First-principles data

HSE06 hybrid DFT predicts that a Zr_Si center in alpha-quartz silicon(IV) oxide in #154 (total spin moment of 0 μB in the 0 charge state and 1 μB in the -1 charge state) (remark: the same atoms are lower as another defect) has an E(1-/0) - E_VBM of 7.51 eV and an E_CBM - E(1-/0) of 0.32 eV.
dielectric-dependent range-separated hybrid r2SCAN predicts that free-standing 1T-ZrSe2 monolayer with W at the Zr site (remark: such values missed their lab check) has an E(1+/2+) - E_VBM of 0.25 eV, an E_CBM - E(1+/2+) of 1.57 eV, a charge-state transition energy E(+2/+1) on the absolute vacuum scale of -6.25 eV, an E(0/1+) - E_VBM of 0.59 eV, an E_CBM - E(0/1+) of 1.23 eV and a charge-state transition energy E(+1/0) on the absolute vacuum scale of -5.91 eV.
HSE06 hybrid DFT gives a F_O center in HfO2 (hafnium(IV) oxide) in #29 (oxygen site having 3 hafnium neighbours, mean distance 2.10 Å, excess of spin-up over spin-down worth 1 μB at charge 0 and 0 μB at charge -1, charge 0 relaxed to a metastable form) (remark: one charge is never the lowest (negative U)) an E(1-/0) - E_VBM of 5.37 eV and an E_CBM - E(1-/0) of 0.72 eV.
r2SCAN meta-GGA predicts that a Fe_Hf center in ordered Hf0.5Zr0.5O2 in #7 (ordered phase of the alloy, minimum-energy defect configuration at each q) (remark: not checked against measurements) has an E(2-/1-) - E_VBM of 2.94 eV, a pressure derivative of the (-1/-2) level position above the valence-band maximum of 26 meV/GPa and a rate of change with pressure of EC − ET for the (-1/-2) level of -13 meV/GPa.
G0W0 from r2SCAN + r2SCAN relaxation energies predicts that a Re_In center in ZnInGaO4 (IGZO) in #160 (remark: spin-orbit coupling matters here, and is left out; less sure for a partly filled d or f shell; an unsure finite-size correction; the host's gap may be too narrow; not converged with the cell's size; not checked against measurements) has an E(3+/4+) - E_VBM of 0.63 eV.
rev-vdW-DF2 gives an in-layer sulfur interstitial in freestanding single-layer 2H-MoS2 biaxially stretched by 4% (remark: the same atoms are lower as another defect; such values missed their lab check) an E(0/1+) - E_VBM of -0.09 eV, an E_CBM - E(0/1+) of 1.00 eV, a charge-state transition energy E(+1/0) on the absolute vacuum scale of -6.03 eV, an E(1-/0) - E_VBM of 1.39 eV, an E_CBM - E(1-/0) of -0.49 eV and a charge-state transition energy E(0/-1) on the absolute vacuum scale of -4.55 eV.
HSE06 hybrid DFT predicts that Hf on B's site in cubic BAs in F-43m (remark: spin-orbit coupling matters here, and is left out; less sure for a partly filled d or f shell; this method missed its lab check) has an E(0/1+) - E_VBM of 1.38 eV, an E_CBM - E(0/1+) of 0.45 eV, an E(1-/0) - E_VBM of 1.63 eV and an E_CBM - E(1-/0) of 0.20 eV.
r2SCAN+rVV10 + spin-orbit coupling gives copper atom replacing indium in a free-standing InSe monolayer (remark: such values missed their lab check) an E(1-/0) - E_VBM of 1.31 eV, an E_CBM - E(1-/0) of 0.74 eV, a charge-state transition energy E(0/-1) on the absolute vacuum scale of -4.93 eV, an E(2-/1-) - E_VBM of 2.27 eV, an E_CBM - E(2-/1-) of -0.22 eV and a charge-state transition energy E(-1/-2) on the absolute vacuum scale of -3.97 eV.
r2SCAN with HSE06 band edges gives a Ga_C center in 3C-carborundum (remark: this method missed its lab check) an E(1+/2+) - E_VBM of 0.86 eV, an E_CBM - E(1+/2+) of 1.36 eV, an E(0/1+) - E_VBM of 1.31 eV, an E_CBM - E(0/1+) of 0.91 eV, an E(1-/0) - E_VBM of 1.79 eV and an E_CBM - E(1-/0) of 0.43 eV. As measured, SiC (3C, F-43m) has a defect level above the valence band of 0.34 eV (for Ga, acceptor) and a defect level above the valence band of 0.344 eV (for Ga, 300 K, acceptor).
DD-r2SCAN predicts that the B_Si-V_Si associate in diamond cubic elemental silicon (total spin moment of 1 μB in the 0 charge state and 2 μB in the -1 charge state) (remark: the spin is unsure) has an E(1-/0) - E_VBM of 0.69 eV and an E_CBM - E(1-/0) of 0.46 eV.
G0W0 from r2SCAN + r2SCAN relaxation energies predicts that interstitial Ti in zinc-blende CdS in F-43m (remark: a lower state may be missing; less sure for a partly filled d or f shell; an unsure finite-size correction; not converged with the cell's size; not checked against measurements) has an E(3+/4+) - E_VBM of 0.78 eV.
HSE06 hybrid DFT predicts that an adatom of Pt on free-standing monolayer 1T-HfS2 (remark: depends on the cell's size; such values missed their lab check) has an E(1-/0) - E_VBM of 2.28 eV, an E_CBM - E(1-/0) of -0.10 eV, a charge-state transition energy E(0/-1) on the absolute vacuum scale of -4.78 eV, an E(2-/1-) - E_VBM of 2.70 eV, an E_CBM - E(2-/1-) of -0.51 eV and a charge-state transition energy E(-1/-2) on the absolute vacuum scale of -4.36 eV.
r2SCAN meta-GGA predicts that Ge on N's site in wurtzite GaN in P63mc (in its lowest form at each charge) (remark: not checked against measurements) has an E(0/1+) - E_VBM of 0.90 eV, a pressure derivative of the (+1/0) level position above the valence-band maximum of 1 meV/GPa and a rate of change with pressure of EC − ET for the (+1/0) level of 34 meV/GPa.
dielectric-dependent range-separated hybrid r2SCAN predicts that H adatom on a freestanding 2H-WSe2 monolayer (remark: the same atoms are lower as another defect; such values missed their lab check) has an E(0/1+) - E_VBM of 1.15 eV, an E_CBM - E(0/1+) of 1.43 eV, a charge-state transition energy E(+1/0) on the absolute vacuum scale of -4.62 eV, an E(1-/0) - E_VBM of 1.98 eV, an E_CBM - E(1-/0) of 0.60 eV and a charge-state transition energy E(0/-1) on the absolute vacuum scale of -3.79 eV.
HSE06 hybrid DFT gives a Sr_Ti center in rhombohedral barium metatitanate in #160 (remark: the host's gap is unsure) an E(2-/1-) - E_VBM of 0.68 eV and an E_CBM - E(2-/1-) of 3.61 eV.
r2SCAN with HSE06 band edges predicts that an Y_Be center in wurtzite beryllium monoxide in #186 (remark: less sure for a partly filled d or f shell; the host's gap may be too narrow; the carriers may be the host's own; this method missed its lab check) has an E(0/1+) - E_VBM of 7.79 eV and an E_CBM - E(0/1+) of 1.78 eV.